Crystal  Space group  Case  Theory  Result
Rb2HfS3  Cmcm  -  r2SCAN+rVV10  average volume per atom 30.0 Å³/atom
ordered ReSe0.75S1.25  P1  -  HSE  calculated minimum direct band gap 1.68 eV
BaCaLaH7  P3m1  -  r²SCAN  formation energy per atom -0.63 eV per atom
ZrCl3  P6_3/mcm  -  r²SCAN  solar absorptance of a flat surface 69 %; plasmonic quality factor −ε1/ε2 at 633 nm 0.00; reflectance at 633 nm 36 %; reflectance difference between polarizations at 633 nm 76 points
Nb3In  Fm-3m  -  r²SCAN  calculated density 8.70 g/cc; crystal binding energy relative to isolated atoms 5.38 eV per atom; Fermi-level density of states 0.476 per eV per atom
V2BeBP  P-6m2  -  r²SCAN  magnetization M 0.00 μB per atom
Ca2TiO4  Pbam  -  HSE  formation energy per atom -3.16 eV per atom
SiAsH  P2_1/m  -  r2SCAN+rVV10  effective electron mass mn* in the direction of lowest mass 0.13 m0; electron effective mass in the heaviest direction 11.7 m0; DOS effective mass of electrons mde 1.12 m0; CB to CB+1 separation ΔE at the CBM k-point 0.62 eV; minimum energy separation to the next conduction band for states near the CBM 0.26 eV; smallest principal effective mass of holes 0.22 m0
Sr2Cu2Br  P-6m2  -  GGA-PBEsol  electrical resistivity of a square nanowire 8 nm wide at 300 K 21.1 μΩ·cm
Cs2NiCl6  Fm-3m  -  r2SCAN+rVV10  calculated density 3.52 g/cc; formation energy with respect to competing phases 3 meV per atom; crystal binding energy relative to isolated atoms 3.12 eV per atom
Fe2BeSi  I4/mmm  -  r²SCAN  magnetization M 0.00 μB per atom
Ba2BiGaO6  Fm-3m  -  r²SCAN  calculated band-gap energy 0.00 eV
CaAsN  Pnma  -  r²SCAN  calculated density 4.18 g/cc; formation energy with respect to competing phases 163 meV per atom; crystal binding energy relative to isolated atoms 3.95 eV per atom
TlCuBe2Te4  I-4  -  r²SCAN  magnetization M 0.00 μB per atom
CsBi3O5  R3m  -  HSE  calculated band-gap energy 2.67 eV
Cs2Au  I4/mmm  -  r²SCAN  phonon-limited resistivity at 300 K along the most conductive direction (r2SCAN) 36.12 μΩ·cm; r2SCAN electrical resistivity anisotropy ratio (max/min) 2.12; r2SCAN electron-phonon resistivity at 77 K in the Ziman approximation 10.91 μΩ·cm; temperature coefficient of resistivity (TCR) due to electron-phonon scattering at 300 K, calculated with r2SCAN 0.335 % per K; τ_Drude (300 K, r2SCAN) 25.3 fs; r2SCAN plasma frequency 2.10 eV
antiperovskite La3InN  Pm-3m  -  r²SCAN  phonon-limited resistivity at 300 K along the most conductive direction (r2SCAN) 40.19 μΩ·cm
LaNiZnSi2  I-4m2  -  GGA-PBEsol  smallest principal value of the phonon-limited resistivity tensor at 300 K 17.01 μΩ·cm; maximum-to-minimum directional resistivity ratio 1.23; phonon contribution to the electrical resistivity at 77 K (Ziman formula) 2.78 μΩ·cm; temperature coefficient of resistivity (TCR) due to electron-phonon scattering at 300 K 0.37 % per K; Drude relaxation time at 300 K 16.8 fs; PBEsol plasma energy 4.00 eV
PdPb  P6_3/mmc  -  r²SCAN  formation energy per atom -0.29 eV per atom
ScCl2  P-3m1  -  r2SCAN+rVV10  formation energy per atom -2.24 eV per atom
Li9Cu5Si5  R3m  -  r²SCAN  plasma frequency anisotropy ωp,mid/ωp,max along the principal axes 1
CaY5P4  P-3m1  -  r²SCAN  formation energy per atom -1.48 eV per atom
Ag2CaO4  I4_1/a  temperature: 300  PET-MAD, anharmonic (SCPH), static frequency at 300 K, on a structure that the potential relaxed and DFT didn't  static SCPH frequency of the lowest zone-center optical mode at 300 K using an MLIP 126 cm-1
AgCdAsO4  Fdd2  -  r²SCAN  calculated density 6.25 g/cc; formation energy with respect to competing phases -13 meV per atom; crystal binding energy relative to isolated atoms 3.78 eV per atom